Calculated properties

MoNbCN [P6_3mc, no. 186] by PBE -> density of states within about 0.4 eV of the Fermi energy 0.285 states/eV per atom
Co12WNbTa2 [I4/mmm, no. 139] by PBE -> density of states within about 0.4 eV of the Fermi energy 0.938 states/eV per atom
bcc Fe [Im-3m] by LDA -> density of states within about 0.4 eV of the Fermi energy 1.054 states/eV per atom, spin polarization around the Fermi energy 31.90 %, maximum site-projected spin moment 2.171 μ_B [experiment: ordered moment 2.18 μB (for Fe, spin moment, 3d plus 4s, neutron diffraction)]
NbTa2C3 [P-3m1, no. 164], neutral vacant C site (next to 6 Ta), 24-atom cell by WC -> density of states within about 0.4 eV of the Fermi energy 0.363 states/eV per atom
TaSiC2 [P6_3mc, no. 186], substitutional N impurity at the C site (3-fold site), 25% N by PBEsol -> density of states within about 0.4 eV of the Fermi energy 0.367 states/eV per atom
A15 Mo3Al [Pm-3n], neutral Al-on-Mo antisite, 32-atom cell by PBE -> density of states within about 0.4 eV of the Fermi energy 0.494 states/eV per atom
Ga8CoY2 [P4/mmm, no. 123], neutral vacant Ga site (site 2 of 3), 33-atom cell by PBE -> density of states within about 0.4 eV of the Fermi energy 0.344 states/eV per atom
Al9CuAgIr [P4mm, no. 99], neutral Ir antisite on the Al site (next to 4 Ag and 8 Al), 24-atom cell by PBE -> density of states within about 0.4 eV of the Fermi energy 0.343 states/eV per atom
Ru2ThB2 [Fddd, no. 70] by r²SCAN -> density of states within about 0.4 eV of the Fermi energy 0.319 states/eV per atom
Zr2CS MAX phase by LDA -> density of states within about 0.4 eV of the Fermi energy 0.221 states/eV per atom
Mo3WN4 [P-3m1, no. 164], substitutional Ru impurity at the Mo site (site 2 of 2), 1 in 12 by rev-vdW-DF2 -> density of states within about 0.4 eV of the Fermi energy 0.425 states/eV per atom
TaTiSi4 [C2, no. 5], substitutional Zr impurity at the Ti site, 1 in 5 by r2SCAN+SOC -> density of states within about 0.4 eV of the Fermi energy 0.379 states/eV per atom
Ta2PdS3Se3, substitutional P impurity at the Se site (site 1 of 3) in a sheet, 1 in 9 by r²SCAN -> density of states within about 0.4 eV of the Fermi energy 0.140 states/eV per atom
Li18Si3Ge5 [P3m1, no. 156] by PBE -> density of states within about 0.4 eV of the Fermi energy 0.203 states/eV per atom, energy of mixing ΔE_mix (reference states: Li9Ge4 and Li9Si4, both in space group P63/mmc) 3.312 meV/atom
CSi2 [C2/m, no. 12], substitutional As impurity at the Si site (next to 1 C), 4.17% As by PBE -> density of states within about 0.4 eV of the Fermi energy 0.188 states/eV per atom
Ti4TaHf3Si8 [Pm, no. 6] by PBEsol -> density of states within about 0.4 eV of the Fermi energy 0.388 states/eV per atom
NiCoTiSi6 [P3m1, no. 156], neutral vacant Ti site, 36-atom cell by LDA -> density of states within about 0.4 eV of the Fermi energy 0.312 states/eV per atom
MoTiS2Se2 [P-6m2, no. 187], substitutional Br impurity at the S site, 1 in 8 by PBEsol -> density of states within about 0.4 eV of the Fermi energy 0.397 states/eV per atom
TiBeB [P-6m2, no. 187], neutral vacant Ti site, 24-atom cell by r²SCAN -> density of states within about 0.4 eV of the Fermi energy 0.450 states/eV per atom
ZrHfC2 [R-3m, no. 166], neutral vacant C site, 28-atom cell by r2SCAN+D3(BJ)+SOC -> density of states within about 0.4 eV of the Fermi energy 0.164 states/eV per atom
AuPd [R-3m, no. 166], neutral vacant Au site, under +0.8% of biaxial strain in the (0001) plane ({111} on the underlying cubic axes), 32-atom cell by WC -> density of states within about 0.4 eV of the Fermi energy 0.683 states/eV per atom
Al5Ni2 [P6_3/mmc, no. 194], neutral Al antisite on the Ni site (12-fold site), 28-atom cell by r²SCAN -> density of states within about 0.4 eV of the Fermi energy 0.315 states/eV per atom
TaMoSSe3 [P3m1], neutral Ta vacancy, 24-atom cell by PBE+rVV10L -> density of states within about 0.4 eV of the Fermi energy 0.245 states/eV per atom
SnGe5 [Imm2, no. 44], under +1.6% of biaxial strain in the (100) plane ({110} on the underlying cubic axes) by r²SCAN -> density of states within about 0.4 eV of the Fermi energy 0.040 states/eV per atom
Al4PtCo2Ru [Cmmm, no. 65], neutral Al antisite on the Pt site, under -1.5% of biaxial strain in the (001) plane ({100} on the underlying tetragonal axes), 32-atom cell by TPSS -> density of states within about 0.4 eV of the Fermi energy 0.392 states/eV per atom
NiCeAs [P6_3/mmc, no. 194], neutral vacant Ce site, 24-atom cell by r²SCAN (remark: doubtful) -> density of states within about 0.4 eV of the Fermi energy 0.849 states/eV per atom, spin polarization around the Fermi energy 61.20 %
Nb3As3I2Br [Cm] by PBE -> density of states within about 0.4 eV of the Fermi energy 0.575 states/eV per atom
Sn4Ni3Co3Te2S2 [Cm, no. 8] by LDA -> density of states within about 0.4 eV of the Fermi energy 0.681 states/eV per atom
rock-salt YBi [Fm-3m] by PBEsol -> density of states within about 0.4 eV of the Fermi energy 0.160 states/eV per atom
MnNi [P4/mmm, no. 123], substitutional Cu impurity at the Ni site, 1 in 18 by r2SCAN+rVV10 -> density of states within about 0.4 eV of the Fermi energy 0.619 states/eV per atom, total spin magnetic moment of the cell 0.004 μ_B, maximum site-projected spin moment 3.323 μ_B
PtTiSeS2Te, ultrathin sheet by PBE (remark: doubtful) -> density of states within about 0.4 eV of the Fermi energy 0.236 states/eV per atom
MnTa4S8 [P6_3/mmc, no. 194] by PBE (remark: doubtful) -> density of states within about 0.4 eV of the Fermi energy 0.357 states/eV per atom, spin polarization around the Fermi energy 27.56 %